Computed values

Ga3Ni2Ca2 [C2/m]
functional: DFT (PBEsol)
enthalpy of formation: -0.5 eV/atom

NbYSi [I4/mmm], (100)-oriented surface, 7.9 Å thick
functional: BEEF-vdW
computed E_g: 0.0 eV

Sn4Fe4Ru3OsZr4 [P-43m]
functional: hybrid DFT (HSE06)
energy of mixing ΔE_mix (reference states: ZrRuFeSn and ZrOsFeSn, both in space group P-43m): 3.944 meV/atom

CuMgAs, thin film exposing the (11-20) face, thickness ≈ 8 Å, indices referred to the ordered cell
functional: DFT (PBEsol)
lattice constant a: 7.107 Å
b lattice parameter: 7.158 Å
⟨d_NN⟩: 2.475 Å
thickness between the outermost atoms: 6.759 Å

Mo5Nb [C2/m], (010)-oriented surface, 4.5 Å thick
functional: r2SCAN+SOC
remark: doubtful: it includes the strain energy of another functional's geometry
surface energy per unit area: 2.9 J/m²

Zn2Fe [I4/mmm], (110)-oriented surface, 3.6 Å thick
functional: DFT (PBEsol)
surface energy per unit area: 1.5 J/m²

CdK3H5 [I4/mcm]
functional: PBEsol+D3
enthalpy of formation: -0.3 eV/atom

Cu3AgRu2 [Amm2], (110)-oriented surface, 4.4 Å thick
functional: MS1
work function: 4.7 eV

SnPb2STe2 [P3m1], point defect Sb_Pb (next to 6 Te), 1-in-8 replacement
functional: DFT (r2SCAN)
lattice constant a: 4.463 Å
c-axis lattice parameter: 10.85 Å
average distance from the dopant site to its 6 nearest neighbors: 3.189 Å
volume change per atom: 0.274 %

Sn4Ni4Ca3 [I-43m], neutral point defect Ca_Sn, 33-atom simulation cell
functional: hybrid DFT (HSE06)
D(E) averaged from about 0.4 eV below to about 0.4 eV above E_F: 0.460 states/eV per atom

D019 GaMn3, point defect Co_Ga, 1-in-6 replacement
functional: HSE03
remark: not the ground state
D(E) averaged from about 0.4 eV below to about 0.4 eV above E_F: 0.432 states/eV per atom
spin polarization around the Fermi energy: -36.51 %
total spin magnetic moment of the cell: 73.71 μB
max. atomic spin moment m_s: 4.108 μB

Zr2S3 [R-3], (11-20)-oriented surface, 9.2 Å thick
functional: hybrid DFT (HSE06)
computed E_g: 0.0 eV

AlB2-type yttrium diboride [P6/mmm], point defect Ir_Y, 1-in-8 replacement
functional: DFT (r2SCAN)
D(E) averaged from about 0.4 eV below to about 0.4 eV above E_F: 0.203 states/eV per atom

Ti3Nb2C5 [C2/m], (100)-oriented surface, 4.4 Å thick
functional: HISS
computed E_g: 0.0 eV

Sr5Zn6 [Cmmm]
functional: DFT (PBEsol)
D(E) averaged from about 0.4 eV below to about 0.4 eV above E_F: 0.842 states/eV per atom

rock-salt magnesium selenide, point defect C_Se, 1-in-27 replacement
functional: DFT (PBEsol)
total spin magnetic moment of the cell: 2 μB
max. atomic spin moment m_s: 0.961 μB